Compound	Space group	Case	Method	DOS near E$_{F}$ (about ±0.4 eV) [states/eV per atom]
Ta$_{2}$WMo$_{2}$	Fmm2, #42	$\mathrm{Ta_{W}}^{0}$ defect, supercell size: 35 atoms	DFT-PBEsol	0.624
Ca$_{3}$ZnN	Pm$\bar{3}$m, #221	$\mathrm{As_{N}}$ defect, on 1 of 8 sublattice sites	vdW-DF	0.683
Zr6TiBi2	P-62m	Hf substituting for Zr (14-fold site), 8.33% Hf	r2SCAN+SOC	0.736
BaPtSi3	I4mm	neutral Pt-on-Si antisite (5-fold site), 25-atom cell	DFT-PBEsol	0.322